Calculated properties

| Compound | Symmetry | System | Theory | Result |
|---|---|---|---|---|
| orthorhombic Zr2N2Te | Immm, orthorhombic | +1% biaxial strain in the (001) plane | r2SCAN meta-GGA | median energy of the optical transitions 4.264 eV; energy relative to the unstrained cell 2.946 meV/atom; mean in-plane stress, positive in tension 2.485 GPa |
| trigonal RbLiGeF6 | P312, trigonal | +1% biaxial strain in the (11-20) plane | HSE06+BSE | median energy of the optical transitions 13.93 eV |
| monoclinic LiAlSe2 | Cm, monoclinic | - | HSE06 hybrid DFT | median energy of the optical transitions 7.183 eV; energy relative to the I-42d order 133.9 meV/atom |
| trigonal PbBPO5 | P3121, trigonal | - | LAK | median energy of the optical transitions 10.69 eV |
| cubic perovskite KNbO3 | - | +3% uniaxial strain along [001], other dimensions held | DFT (PBEsol) | median energy of the optical transitions 4.827 eV; energy relative to the unstrained cell 12.94 meV/atom; uniaxial stress, positive in tension 10.68 GPa |
| tetragonal LiAgCrO4 | I-4, tetragonal | +1.2% uniaxial strain along [001] | r2SCAN meta-GGA | median energy of the optical transitions 4.473 eV; energy relative to the unstrained cell 0.160 meV/atom; uniaxial stress, positive in tension 0.304 GPa |
| NaN3 | C2/m | - | r2SCAN meta-GGA | median energy of the optical transitions 6.289 eV |
| monoclinic ordered Sr0.5Ca0.5Bi2O4 | Cm, monoclinic | - | rev-vdW-DF2 | median energy of the optical transitions 5.733 eV |
| cubic NaCaP | F-43m, cubic | - | N12 | median energy of the optical transitions 4.149 eV; Poisson's ratio (Hill average) 0.248; longitudinal speed of sound in a polycrystal 5.976 km/s; transverse speed of sound in a polycrystal 3.457 km/s; elastic Debye temperature 392.6 K |
| monoclinic Cs2TiF2I4 | C2/m, monoclinic | - | DFT (PBEsol) | median energy of the optical transitions 5.418 eV; hole mass (harmonic mean over directions) 0.879 m_e |
| trigonal ordered W0.25Mo0.75S0.5Se1.5 | P3m1, trigonal | - | HLE17 | median energy of the optical transitions 3.471 eV |
| cubic SrTiO3 | - | +4.5% shear strain between [001] and [110] | HSE06+BSE | median energy of the optical transitions 5.856 eV |
| tetragonal NaGaTe2 | P-4m2, tetragonal | on the lattice of AgGaTe2 | DFT (PBEsol) | median energy of the optical transitions 4.119 eV |
| orthorhombic ScNbF8 | Amm2, orthorhombic | - | r²SCAN+D3(BJ) | median energy of the optical transitions 9.951 eV |
| trigonal ordered In0.25Al0.75Sb0.625As0.375 | P3m1, trigonal | - | r2SCAN meta-GGA | median energy of the optical transitions 3.995 eV |
| Bi2Se3 | P-421c | - | r2SCAN meta-GGA | median energy of the optical transitions 3.182 eV |